Formula & Symmetry & Method & Remark & Energy of mixing from Pb4MgS3Se2 and Pb4MgTe3Se2 in the I4mm structure [meV/atom] \\
\hline
Pb8Mg2TeS5Se4 & Amm2 & PET-OMat-S (machine-learned potential) & doubtful: the cell and its end members may not have kept one structure & 19.36 \\